First-principles data

chromium(III) tantalate [Cmmm], neutral O monovacancy (next to 2 Cr and 1 Ta), cell size N_atoms = 24
functional: DFT (PBE)
density of states within about 0.4 eV of the Fermi level: 0.138 states/eV per atom
spin polarisation near the Fermi level: 53.87 %
net spin moment of the cell: 13.77 μB
largest spin moment on one atom: 3.439 μB

Ga3AsBi2 [Cm], neutral Ga monovacancy (next to 2 As and 2 Bi), cell size N_atoms = 30
functional: DFT (PBEsol)
remark: doubtful
density of states within about 0.4 eV of the Fermi level: 0.297 states/eV per atom